## tetragonal (P42/nmc) HfO2 with Yb on 12.5% of the cation sites and compensating vacancies on 3.12% of the O sites, stress-free, one quasi-random Hf28Yb4O62 cell
r2SCAN+rVV10 results
remark: the tetragonal cell is distorted, and is tetragonal only on average
average Bader charge of Yb: 2.23 e
average Bader charge of Hf: 2.73 e
average Bader charge of O: -1.38 e

## a single Cu adatom at an A step (with a square microfacet) of fcc Co(111)
transition-state theory on RPBE results
remark: the same calculation in r2SCAN+rVV10 missed its lab check on barriers; only a scale, as the barrier is under 3 kT
hop frequency per pathway on the terrace at 25 °C: 1.1e+11 s⁻¹
hop frequency per pathway on the terrace at 100 °C: 1.9e+11 s⁻¹
hop frequency per pathway on the terrace at 250 °C: 3.5e+11 s⁻¹
hop frequency per pathway on the terrace at 400 °C: 5e+11 s⁻¹

## perovskite cell of 4 SrTiO₃ units with co-substitution of 1 Ti by Mg and 2 Sr by La, most stable configuration found, fully relaxed cell, P1 symmetry
DD-PBE0 on r2SCAN+rVV10 geometries results
remark: not checked against measurements
calculated band-gap energy: 3.75 eV

## gas-phase reaction Sr(OiPr)2 → Sr(OH)(OiPr) + propene
PBE0-D3(BJ) results
remark: not checked against measurements
ΔrH(298 K): 71.6 kJ mol⁻¹
ΔS of reaction at T = 298 K and p = 1 bar: 176 J/(mol K)

## cyclo[C(CH)CCCHCH] adsorbate on the Si-terminated IrSi(011) facet (axes b < a < c)
rev-vdW-DF2 results
q_Bader(ads): -1.54 e
change in work function due to adsorption of one adsorbate per 1.57 nm²: -0.22 eV
maximum harmonic vibrational wavenumber of the adsorbate: 3123 1/cm

## monoclinic hafnia (P2₁/c), selenium replacing oxygen (Se(O)), charge 0, on the O site with 3 Hf at 2.04 to 2.14 Å, atom: Hf with 6 O at 2.03 to 2.26 Å and 1 Se at 2.65 Å, 2.6 Å from the defect
r2SCAN ΔSCF results
remark: such values missed their lab check, which had only other elements; the frozen core may make Hf's shifts 10 to 20% too large
ΔEB(Hf 4f) relative to the perfect crystal: -0.08 eV
initial-state contribution to the Hf 4f core-level shift relative to the perfect crystal: 0.13 eV
final-state term of the Hf 4f CLS (referenced to the defect-free bulk): -0.21 eV

## bare m-ZrO₂(1̄11) surface, ordered monolayer of the amine C12H27N (R-NH2 → RNH2*, R = dodecyl), 4.51 molecules per square nanometre, with 2 in the computational cell
rev-vdW-DF2 results
remark: this kind of calculation missed its lab check; such tilts were far too large
average inclination of the tails to the substrate normal: 39 deg

## reaction MoCp2Cl2* + B* → MoCp2Cl* + BCl* on Mo(110)
RPBE//rev-vdW-DF2 results
remark: the barrier may be far too high, as the path may not begin at the reactant's lowest pose
activation barrier with respect to the separately adsorbed reactants: 1.25 eV